Calculated properties

Formula & Space group & Case & Method & Remark & Ea for diffusion at constant cv [eV] \\
\hline
TaB2 & P6/mmm & Bi migration by the vacancy mechanism, on Ta's site, paired with a vacancy of Ta & PBEsol on r2SCAN geometries & the same calculation in r2SCAN missed its lab check & 5.82 \\
TiSi2 & Fddd & Ir migration by the vacancy mechanism, on Ti's site, paired with a vacancy of Ti, axes a < b < c & DFT (r2SCAN) & this method missed its lab check; an upper bound & 3.56 \\
diniobium nitride & P-31m & vacancy-mediated Zr diffusion, on Nb's site, paired with a vacancy of Nb & RPBE on r2SCAN geometries & the same calculation in r2SCAN missed its lab check & 2.97 \\
tantalum nitride & P-6m2 & vacancy-mediated Pt diffusion, on N's site, paired with a vacancy of N & DFT (r2SCAN) & this method missed its lab check; an upper bound & 3.35 \\